clean In$_2$O$_3$(111) surface of the bixbyite phase, reaction In* + 3 HCl(g) + CO(g) → In vacancy holding 3 H + InCl3(CO)(g) at a top In atom (originally bonded to 5 O), cell area 1.78 nm² by ωB97M-V//r2SCAN+rVV10 (remark: not checked against measurements; the last uptake includes an O atom's return to its site) -> overall reaction energy per atom removed -1.67 eV
the reaction Al(CH3)3I* + MoO2I* → Al(CH3)2I* + MoO2(CH3)I* on Mo(321) by r2SCAN+rVV10//rev-vdW-DF2 (remark: the same calculation in rev-vdW-DF2 missed its lab check; only an estimate, as no saddle converged; further bonds break past the saddle) -> E$_{act}$ vs. separately adsorbed reactants 1.29 eV
antipolar orthorhombic (Pbca) ZrO2 with Y on 12.5% of the cation sites and compensating vacancies on 3.12% of the O sites, with the dopants clustered on neighbouring sites, Zr$_{28}$Y$_4$O$_{62}$ supercell, cell shape and volume relaxed to zero stress by DFT-PBEsol (remark: not checked against measurements; the polar phase is strongly distorted) -> total energy difference with respect to the polar Pca2_1 polymorph -3.2 meV per formula unit
gaseous Ga(iPr-guan)3, from the crystal with space group P-1, 2 formula units per primitive cell, hypothetical packing copied from the In analogue by rev-vdW-DF2 -> μ 0.02 D, Ga-N bond length (avg.) 2.111 Å
gaseous Ga(OiPr)2⁺, singlet, cation of: diisopropoxogallium by ωB97X-D3(BJ) -> Ga–O distance (center to ligand) 1.719 Å, O-Ga-O bond angle 180 deg
fragmentation of gaseous InCl$_2$Br⁺ to InCl$_2$⁺ and a neutral Br atom by ωB97M-V//ωB97X-D3(BJ) (remark: not checked against measurements) -> fragmentation energy at 0 K 0.63 eV
amorphous InGaZnO$_4$ quenched at 3 K/ps, Ga atom (bonded to 5 O; to 6 O without the defect; 2.06 Å from the defect) at an O vacancy (charge 0; the missing O was bonded to 2 In, 1 Ga and 1 Zn; nearest metals Zn at 1.5 Å, In at 1.9 Å, Ga at 2.1 Å, In at 3.0 Å and Ga at 3.6 Å) by LAK on r2SCAN geometries (remark: such values missed their lab check; a learned potential made the glass; includes a lasting rearrangement of the glass; the sign means little, as η is near 1) -> ⁷¹Ga QCC (C_Q) -17.0 MHz
reaction Ir(Me-amd)(CO)2* + H* → Ir(CO)2* + HMe-amd* on Ir(111), HMe-amd: N,N'-dimethylacetamidine, Me-amd: N,N'-dimethylacetamidinate by r2SCAN+rVV10//rev-vdW-DF2 (remark: this method puts whole depositions too far uphill) -> ΔE$_r$ (each adsorbed species calculated separately) 0.00 eV
pristine NiAl(110), Cl atom (bonded to Al and 2 Ni of the surface) of reacted PCl3 (split into P (on Al and Ni) and 3 × Cl (on Al and Ni)), surface coverage 1.08 nm⁻² by r2SCAN ΔSCF on r2SCAN+rVV10 geometries (remark: its lab check passed, but had no case like this; other products may be lower) -> chlorine 2p3/2 electron binding energy below the Fermi level after calibration against a single experimental peak 198.94 eV
clean W(110), reaction [C2H3O2]* + Mo(NMe2)4 → NMe2* + [C2H3O2]Mo(NMe2)3* (Mo(NMe2)4 = tetrakis(dimethylamido)molybdenum) at a full inhibitor layer of acetic acid (bound by AcOH → C2H3O2* + ½ H2; 7.4 per nm²), supercell area of 1.48 nm² by optB88-vdW//r2SCAN+rVV10 (remark: not checked against measurements; from a constrained structure, not a true saddle) -> transition-state energy relative to the separated reactants 7.52 eV, transition-state energy relative to the adsorbed state 8.24 eV
H-Ge(110) surface with each top Ge atom singly terminated, etch step (*Ge)(*GeH)2GeH + H2O(g) → (*GeH)2GeH(OH) + *GeH (H2O breaking the Ge-Ge back bond), in-plane cell area of 1.36 nm² by HSE06-D3(BJ)//r2SCAN+rVV10 with a ωB97M-V cluster correction (remark: r2SCAN+rVV10 missed its lab check on barriers; a higher saddle may lie on the way; the saddle covers only a later part of the step; the saddle covers only part of the step) -> E$_a$ (reverse) 0.86 eV
SiF$_3$Cl⁻(g) → SiF$_3$⁻(g) + Cl(g) by ωB97M-V//ωB97X-D3(BJ) (remark: not checked against measurements) -> fragmentation energy at 0 K 2.65 eV
P$_b$-type Ge dangling bond (•Ge≡Ge3) near the interface between Ge(001) and nitrided GeO$_2$, 0.9 Å into the Ge from interface 2, total charge 0, reaction: Ge• + H2 → Ge-H + H by r2SCAN+rVV10 (remark: one path at one site in one model; the released atom ends up bonded, not free; not checked against measurements) -> barrier for the forward reaction 1.62 eV, E$_{TS}$ − E$_{FS}$ 0.75 eV, E$_{FS}$ − E$_{IS}$ 0.87 eV
alpha-quartz SiO$_2$ in P3$_2$21, point defect P$_\text{O}$, q = 0, point group C1 by HSE06 at r2SCAN's lattice -> ⟨d(P–Si)⟩ over 2 Si neighbors of the defect P 2.161 Å
gas-phase reaction ZrH3 → ZrH2 + H by CCSD(T)//PBE0-D3(BJ) (remark: not checked against measurements; a ground state's spin is unsure) -> bond dissociation enthalpy (BDE) at 298 K 311.1 kJ mol⁻¹
gas-phase reaction GaMe3(NH2Me) → GaMe3 + MeNH2 by CCSD(T)//PBE0-D3(BJ) -> bond dissociation enthalpy (BDE) at 298 K 82.3 kJ mol⁻¹